Task: estimate the DD-PBE0 on HSE06 geometries result for indium at the gallium position adjacent to the oxygen self-interstitial in monoclinic Ga2O3 (charge -1, spin 1/2, on the Ga site with 6 O at a mean 2.00 Å, about C1 symmetry, nucleus: Ga with 5 O at 1.85 to 2.10 Å, 2.1 Å from the atom with the most spin, mean of 2 alike) (remark: this charge is never the stable one; the isotropic part lacks core polarization).
Answer: isotropic hyperfine parameter a(⁶⁹Ga) -78.9 MHz and dipolar hyperfine coupling T(⁶⁹Ga) (A∥ = A_iso + 2T) -1.67 MHz

Q: What does PBEsol on HSE06 geometries give for fluorine at the oxygen position adjacent to gallium at the tin position in cassiterite (SnO2) (charge +1, spin 1/2, about Cs symmetry, nucleus: Ga with 5 O at 1.89 to 2.18 Å, part of the defect, 2.18 Å from the atom with the most spin) (remark: the isotropic part lacks core polarization)?
A: The isotropic hyperfine parameter a(⁶⁹Ga) is -40.3 MHz and the dipolar hyperfine coupling T(⁶⁹Ga) (A∥ = A_iso + 2T) is -0.78 MHz.

Q: What does DD-PBE0 on HSE06 geometries give for indium at the gallium position adjacent to fluorine at an interstitial site in GaN (charge 0, spin 1/2, about C1 symmetry, nucleus: Ga with 4 N at 1.90 to 1.93 Å, 1.9 Å from the atom with the most spin) (remark: this charge is never the stable one; the isotropic part lacks core polarization)?
A: The isotropic hyperfine parameter a(⁶⁹Ga) is -102 MHz and the dipolar hyperfine coupling T(⁶⁹Ga) (A∥ = A_iso + 2T) is 1.56 MHz.

Task: estimate the r2SCAN on HSE06 geometries result for a gallium-on-arsenic antisite defect adjacent to oxygen at the arsenic position in GaAs (charge 0, spin 1/2, about C1 symmetry, nucleus: Ga with 1 Ga at 2.37 Å and 3 As at 2.46 to 2.48 Å, 2.37 Å from the atom with the most spin) (remark: rough, as it's sensitive to the k-mesh; the isotropic part lacks core polarization; in a test radical the isotropic part was over 25% off the all-electron value).
Answer: isotropic hyperfine parameter a(⁶⁹Ga) -44.4 MHz and dipolar hyperfine coupling T(⁶⁹Ga) (A∥ = A_iso + 2T) -1.06 MHz